Simulation summary

tetragonal Sr3GeO5 in P4/ncc; r2SCAN meta-GGA; position of the hole polaron level relative to the valence band edge: 1.94 eV; EST (hole): 0.84 eV; STH level depth on oxygen: 1.94 eV
tetragonal SrMoO4; r2SCAN meta-GGA; position of the hole polaron level relative to the valence band edge: 1.79 eV; EST (hole): 0.532 eV
layered perovskite Ca3Ti2O7; r2SCAN meta-GGA; position of the hole polaron level relative to the valence band edge: 1.81 eV; EST (hole): 0.65 eV; STH level depth on oxygen: 1.81 eV
orthorhombic radium actinium oxide Ra2Ac2O5 in Cmce; r2SCAN meta-GGA; position of the hole polaron level relative to the valence band edge: 1.36 eV; EST (hole): 0.473 eV
monoclinic cesium actinium fluoride Cs3AcF6 in P21/c; r2SCAN meta-GGA; position of the hole polaron level relative to the valence band edge: 4.72 eV; EST (hole): 1.70 eV; energy barrier for small-polaron hopping of holes: 0.233 eV